DFT results

PdAg2S (Cmcm), (110) surface by r²SCAN+rVV10 -> vacuum work function 4.19 eV